Simulation summary

Q: What does DD-PBE0 on HSE06 geometries give for a complex of a Ca atom occupying an Al lattice site and a Sc atom occupying an Al lattice site in AlN (charge 0, spin 1/2, about C1 symmetry, nucleus: Sc with 5 N at 2.01 to 2.88 Å, part of the defect, 4.0 Å from the atom with the most spin) (remark: transition-metal guests' couplings missed their lab check)?
A: The a_iso(⁴⁵Sc) is -0.52 MHz and the anisotropic hyperfine constant b of ⁴⁵Sc (A∥ = a + 2b) is 0.28 MHz.